barium bismuthate [R-3, rhombohedral] by r2SCAN => bulk modulus 61 GPa; vs measured: BaBiO3 (C2/m): bulk modulus 157 GPa (high-pressure X-ray diffraction)
HfCd [Cmcm] by PBEsol => net magnetic moment 0.0 μB/atom